DFT results

Crystal  Space group  System  Method  Result
BaGeS2  Pm  -  HSE06 hybrid DFT  theoretical E_g^dir 1.634 eV
Ge3SeS5  #156  -  rVV10  elastic stiffness constant C44 8.85 GPa; isotropic Poisson ratio (VRH) 0.288
CuBC4N4  P-43m  -2.4% biaxial strain in the (111) plane  N12  strain-induced change in total energy 3.388 meV atom⁻¹; average in-plane normal stress (+ tensile, − compressive) -1.363 GPa
CsCl-type KH  Pm-3m  +2.4% biaxial strain in the (001) plane, other dimensions held  PBE0  strain-induced change in total energy 3.592 meV atom⁻¹; average in-plane normal stress (+ tensile, − compressive) 1.175 GPa